| crystal | symmetry | method | remark | result |
|---|---|---|---|---|
| CsKTl2O2 | Cm | r2SCAN meta-GGA | doubtful | hole conductivity effective mass (directional harmonic mean) 2.346 m₀ |
| Na3LuI6 | R3 | r2SCAN meta-GGA | - | hole conductivity effective mass (directional harmonic mean) 0.877 m₀ |
| CdBe2Zn2Se5 | R3m | DFT (PBEsol) | - | hole conductivity effective mass (directional harmonic mean) 0.422 m₀ |
| KRb3Mg4Bi4 | #107 | DFT (PBEsol) | doubtful | hole conductivity effective mass (directional harmonic mean) 0.408 m₀ |
| Ba2ReH7 | #8 | DFT (PBEsol) | - | hole conductivity effective mass (directional harmonic mean) 2.896 m₀; shear modulus (VRH average) 12.50 GPa; modulus of elasticity (Hill average) 33.90 GPa; Poisson's ratio (Voigt–Reuss–Hill average) 0.356; v_L (polycrystal) 3.165 km s⁻¹ |
| Ca2PCl | R-3m | DFT-LDA | - | hole conductivity effective mass (directional harmonic mean) 0.651 m₀; shear modulus (VRH average) 27.36 GPa; modulus of elasticity (Hill average) 67.98 GPa; elastic modulus C11 89.40 GPa; elastic modulus C12 27.78 GPa |
| SrCa3Cl8 | #221 | mBEEF | - | hole conductivity effective mass (directional harmonic mean) 1.240 m₀ |
| Cs2PtCl2Br2 | #25 | DFT (PBEsol) | doubtful | hole conductivity effective mass (directional harmonic mean) 4.089 m₀ |
| Ag4C2S3O3 | #6 | r2SCAN meta-GGA | - | hole conductivity effective mass (directional harmonic mean) 1.049 m₀; largest normal-mode wavenumber at the simulation cell's Brillouin-zone center 1594 1/cm |
| Sr2V2O7 | C2/m | r2SCAN-L | - | hole conductivity effective mass (directional harmonic mean) 3.072 m₀ |
| Ga2STe2 | #9 | r2SCAN meta-GGA | - | hole conductivity effective mass (directional harmonic mean) 0.462 m₀ |
| MgH4O2I2 | #12 | OFR2 | - | hole conductivity effective mass (directional harmonic mean) 0.954 m₀ |
| SnSi4C5 | #44 | HSE06 hybrid DFT | - | hole conductivity effective mass (directional harmonic mean) 0.550 m₀ |
| Ag2AlBTeSe3 | #1 | r2SCAN meta-GGA | doubtful | hole conductivity effective mass (directional harmonic mean) 0.340 m₀ |
| LiTaO2 | #194 | DFT (PBEsol) | - | hole conductivity effective mass (directional harmonic mean) 0.644 m₀; shear modulus (VRH average) 115.3 GPa; modulus of elasticity (Hill average) 282.9 GPa; elastic modulus C11 480.6 GPa; elastic modulus C12 119.3 GPa |
| TiPt2O6 | P-31m | DFT (PBEsol) | doubtful | hole conductivity effective mass (directional harmonic mean) 1.485 m₀ |
| ScIn3Se6 | #160 | DFT-LDA | doubtful: the gap is so narrow that the bands may be inverted | hole conductivity effective mass (directional harmonic mean) 0.589 m₀ |
| MgHg2Zn2S5 | #119 | vdW-DF-C09 | - | hole conductivity effective mass (directional harmonic mean) 0.341 m₀ |
| Be3Zn3Te4Se2 | #1 | HSE06 hybrid DFT | - | hole conductivity effective mass (directional harmonic mean) 0.316 m₀; shear modulus (VRH average) 33.32 GPa; modulus of elasticity (Hill average) 83.84 GPa; largest normal-mode wavenumber at the simulation cell's Brillouin-zone center 483.1 1/cm; alloy formation enthalpy from the R3m parent compounds BeZnTe2 and BeZnSe2 17.31 meV/atom; Poisson's ratio (Voigt–Reuss–Hill average) 0.258 |
| LiHfNO | #59 | DFT (PBEsol) | doubtful | hole conductivity effective mass (directional harmonic mean) 0.424 m₀ |
| CuBi3O6 | #10 | PBEsol+U | doubtful | hole conductivity effective mass (directional harmonic mean) 1.394 m₀ |
| In5Ga2P7 | #160 | r2SCAN meta-GGA | - | hole conductivity effective mass (directional harmonic mean) 0.207 m₀ |
| Ti4Pt4Si3Ge | #215 | DFT (PBEsol) | - | hole conductivity effective mass (directional harmonic mean) 0.726 m₀; shear modulus (VRH average) 71.53 GPa; modulus of elasticity (Hill average) 189.2 GPa; largest normal-mode wavenumber at the simulation cell's Brillouin-zone center 362.8 1/cm; alloy formation enthalpy from the F-43m parent compounds TiPtGe and TiPtSi -0.779 meV/atom; Poisson's ratio (Voigt–Reuss–Hill average) 0.322 |
| Ba2CdBiAs | #36 | r2SCAN meta-GGA | doubtful: the gap is so narrow that the bands may be inverted | hole conductivity effective mass (directional harmonic mean) 0.209 m₀ |